Simulation summary

Within TM, Al_{Sb}^× in Al6As5Sb [Pmm2] (72-site supercell) (remark: doubtful: the moment doesn't fit the electron count, so bands are partly filled on this k-mesh) is found to have a net spin moment of the cell of 1 μB and a largest spin moment on one atom of 0.079 μB. Within r2SCAN+D3(BJ), As substituting for S (site 3 of 3) in Sn2S3Se [Cm] (8.33% As) is found to have a net spin moment of the cell of 1.002 μB and a largest spin moment on one atom of 0.246 μB. V_{V}^× in a sheet of VSe2H (48-site supercell) was studied in r2SCAN meta-GGA, where its net spin moment of the cell equals 3 μB and its largest spin moment on one atom equals 0.286 μB. V_{Ti}^× in DyTi2Ga4 [I4/mmm] (28-site supercell) was studied in MGGAC (remark: doubtful), where its net spin moment of the cell equals 25.26 μB. Bi_{Se} (site 1 of 3) in Be2Zn5S4Se3 [R3m] (1 of 9 replaced) was studied in optPBE-vdW (remark: doubtful: the moment doesn't fit the electron count, so bands are partly filled on this k-mesh), where its net spin moment of the cell equals 0.745 μB and its largest spin moment on one atom equals 0.202 μB. Within rev-vdW-DF2, Bi substituting for Te in Mo2SSe2Te [P3m1] (1 in 4) (remark: doubtful: the moment doesn't fit the electron count, so bands are partly filled on this k-mesh) is found to have a net spin moment of the cell of 0.747 μB and a largest spin moment on one atom of 0.109 μB. Pb_{In} in In2MnTeO8 [Cmmm] (1 of 4 replaced) was studied in r2SCAN+rVV10, where its net spin moment of the cell equals 7 μB and its largest spin moment on one atom equals 3.337 μB. Within optB88-vdW, Co substituting for Cu (8-fold site) in CuFeSb [R3m] (1 in 8) (remark: doubtful) is found to have a net spin moment of the cell of 16.54 μB. W_{In} in pyrochlore-type indium disilicate (1 of 8 replaced) was studied in TASK (remark: doubtful: the moment doesn't fit the electron count, so bands are partly filled on this k-mesh), where its net spin moment of the cell equals 1.111 μB and its largest spin moment on one atom equals 0.887 μB. Within r2SCAN+D3(BJ)-ATM, Ra_{K} (site 2 of 2) in K2NaSbCl6 [R3] (1 of 8 replaced) is found to have a net spin moment of the cell of 1 μB and a largest spin moment on one atom of 0.132 μB. Within r2SCAN meta-GGA, As_{Ni} (site 1 of 2) in CaNi4O8 [R-3m] (1 of 8 replaced) is found to have a net spin moment of the cell of 4.997 μB and a largest spin moment on one atom of 1.690 μB. Within DFT (PBEsol), W_{V} in KVCl6 [F-43m] (1 of 4 replaced) is found to have a net spin moment of the cell of 1 μB and a largest spin moment on one atom of 0.273 μB. V_{Fe}^× in L21 TiFe2Ga (32-site supercell) was studied in r2SCAN meta-GGA (remark: doubtful: the cell may not be fully relaxed), where its net spin moment of the cell equals 19.73 μB and its largest spin moment on one atom equals 2.467 μB. Within PBEsol+D3, Sn substituting for P (4-fold site) in Sr2Zn2P3 [P-1] (1 in 12) (remark: doubtful) is found to have a net spin moment of the cell of 0.199 μB and a largest spin moment on one atom of 0.059 μB. Within r2SCAN meta-GGA, V_{Ba}^× in Ba2PI [R-3m] (28-site supercell) is found to have a net spin moment of the cell of 2 μB. Within optB88-vdW, Sb_{Pb} in laurionite-type HPbOI (25% Sb doping) is found to have a net spin moment of the cell of 1 μB and a largest spin moment on one atom of 0.339 μB.